First-principles data

With r²SCAN ΔSCF on r²SCAN+rVV10 geometries, we obtain for a surface Co atom (bonded to 9 Co, and to Cl of the adsorbate; 0.1 Å above the adsorbate-free surface's top heavy atom; one of 5 alike) beside reacted SiCl4 (split into Cl2Si (on Co) and 2 × Cl (on Co)) on Co(0001) (clean surface) (coverage 1.19 per nm²) (remark: its lab check passed, but had no case like this; other products may be lower; about the mean of a spin-split line) a Co 2p3/2 relative binding energy (substrate line set to zero) of -0.16 eV, a ΔBE_initial(Co 2p3/2) vs. substrate peak of -0.18 eV and a final-state term of ΔE_B(Co 2p3/2) relative to the substrate peak of 0.02 eV.